Calculated properties

Ca2ZnN2 [#139] by HSE06 with spin-orbit coupling where it matters → conduction-band effective mass 1.19 mₑ
double perovskite Ba2InTaO6 by r2SCAN → conduction-band effective mass 2.60 mₑ
SrCu2O2 [#141] by r2SCAN → conduction-band effective mass 0.90 mₑ
RbYTe2 [#194] by r2SCAN → conduction-band effective mass 0.55 mₑ
SrCa(TeO3)2 [#11] by r2SCAN → conduction-band effective mass 1.37 mₑ
B2O3-II by r2SCAN → conduction-band effective mass 0.62 mₑ
Ca3Al2As4 [#15] by r2SCAN+rVV10 → conduction-band effective mass 0.93 mₑ
La2MgO4 [#64] by r2SCAN+rVV10 → conduction-band effective mass 0.90 mₑ